Calculated properties

Calculations on ZnMn4S5 (space group R3m) with r²SCAN+rVV10 yield a maximum on-site magnetic moment of 4.10 μ_B, a μ_0M of 0.00 T and an energy gain of the FM state over the most stable alternative spin configuration of -188 meV per magnetic atom.

With r2SCAN, we obtain for tetragonal CsAgF4 (space group I4/mcm, no. 140) an atomic volume of 20.7 Å³ per atom.

With r2SCAN, we obtain for tetragonal CeMn2Si2 (space group I4/mmm, no. 139) (remark: the magnetic order is undecided) a net spin moment of 0.21 μB/atom.

Calculations on orthorhombic YCo5P3 (space group Pnma, no. 62) with r2SCAN (remark: the magnetic order is undecided) yield a net spin moment of 0.00 μB/atom.